Calculated properties

titanium palladium telluride (TiPdTe4) [Cm] was studied in r²SCAN+rVV10, where its mean bond length between the Ti site and its 6 nearest neighbours equals 2.755 Å.
Within r²SCAN+rVV10, TiSn2S4Se2 [C2/m] is found to have a mean bond length between the Ti site and its 6 nearest neighbours of 2.545 Å.
Within r²SCAN+D3(BJ), Ti3SSe5 [Cm] is found to have a mean bond length between the Ti site and its 6 nearest neighbours of 2.525 Å.
TiSSe [Cm] was studied in r²SCAN+D3(BJ), where its mean bond length between the Ti site and its 6 nearest neighbours equals 2.501 Å.
Within rev-vdW-DF2, Ge2TiSe2Te2 [C2/m] (remark: doubtful: the cell's symmetry or starting geometry may have kept it from a lower structure) is found to have a mean bond length between the Ti site and its 6 nearest neighbours of 2.698 Å.
Within r²SCAN+rVV10, Ti2ReS3Se3 [Cm] is found to have a mean bond length between the Ti site and its 6 nearest neighbours of 2.475 Å.
Hf5TiC4N2 [C2/m] was studied in DFT (r2SCAN), where its mean bond length between the Ti site and its 6 nearest neighbours equals 2.267 Å.
Within DFT (r2SCAN), titanium molybdenum iron arsenide (TiMoFe2As4) [Pm] is found to have a mean bond length between the Ti site and its 6 nearest neighbours of 2.570 Å.
Within r²SCAN+rVV10, TiSnS2Se2 [C2/m] is found to have a mean bond length between the Ti site and its 6 nearest neighbours of 2.534 Å.
Within r²SCAN+rVV10, TiMo2S8 [C2/m] is found to have a mean bond length between the Ti site and its 6 nearest neighbours of 2.410 Å.
Within DFT-PBEsol, tantalum tungsten titanium carbide (TaWTi2C4) [C2/m] is found to have a mean bond length between the Ti site and its 6 nearest neighbours of 2.161 Å.
Within DFT (r2SCAN), titanium tungsten vanadium carbide (TiWV2C4) [C2/m] is found to have a mean bond length between the Ti site and its 6 nearest neighbours of 2.141 Å.
Within DFT (r2SCAN), thallium copper titanium selenide (Tl2Cu2TiSe4) [C2/m] is found to have a mean bond length between the Ti site and its 6 nearest neighbours of 2.624 Å.
titanium nitride (Ti4N5) [C2/m] was studied in DFT (r2SCAN), where its mean bond length between the Ti site and its 6 nearest neighbours equals 2.081 Å.
Sn2TiSe5S [Cm] was studied in r²SCAN+D3(BJ), where its mean bond length between the Ti site and its 6 nearest neighbours equals 2.556 Å.
Within hybrid DFT (HSE06), Mg2TiGeO6 [C2/m] is found to have a mean bond length between the Ti site and its 6 nearest neighbours of 1.955 Å.